Simulation summary

With r2SCAN meta-GGA, we obtain for Fe2Ge (space group I4/mmm, No. 139) an ε″ (interband, 0.5 eV) of 33, an ε″ (interband, 0.75 eV) of 41, an ε″ (interband, 1 eV) of 27, an ε″ (interband, 1.25 eV) of 26, an ε″ (interband, 1.5 eV) of 21 and an ε″ (interband, 2 eV) of 16.
Calculations on Mn2GaN (space group P6_3/mmc, No. 194) with r2SCAN meta-GGA yield an ε″ (interband, 3 eV) of 15 and an ε″ (interband, 5 eV) of 9.0.
With r²SCAN+rVV10, we obtain for La4SbPSe2 (space group P2/m, No. 10) an ε″ (interband, 3 eV) of 6.0 and an ε″ (interband, 5 eV) of 7.2.
With r2SCAN meta-GGA, we obtain for Ba2MgPt4Ge3 (space group P-4m2, No. 115) an ε″ (interband, 0.5 eV) of 68, an ε″ (interband, 0.75 eV) of 43, an ε″ (interband, 1 eV) of 23, an ε″ (interband, 1.25 eV) of 15, an ε″ (interband, 1.5 eV) of 16 and an ε″ (interband, 2 eV) of 9.0.
With r2SCAN meta-GGA, we obtain for B2 YbZn (space group Pm-3m, No. 221) an ε″ (interband, 3 eV) of 11 and an ε″ (interband, 5 eV) of 4.3.
With r2SCAN meta-GGA, we obtain for BaAu3Ge (space group P4/nmm, No. 129) an ε″ (interband, 0.5 eV) of 21, an ε″ (interband, 0.75 eV) of 17, an ε″ (interband, 1 eV) of 20, an ε″ (interband, 1.25 eV) of 18, an ε″ (interband, 1.5 eV) of 18 and an ε″ (interband, 2 eV) of 15.
Calculations on MgAg2Ga (space group P6_3/mmc, No. 194) with r2SCAN meta-GGA yield an ε″ (interband, 3 eV) of 14 and an ε″ (interband, 5 eV) of 2.9.
With r2SCAN meta-GGA, we obtain for Mn6AlGe (space group P4/mmm, No. 123) an ε″ (interband, 0.5 eV) of 51, an ε″ (interband, 0.75 eV) of 44, an ε″ (interband, 1 eV) of 31, an ε″ (interband, 1.25 eV) of 31, an ε″ (interband, 1.5 eV) of 27 and an ε″ (interband, 2 eV) of 19.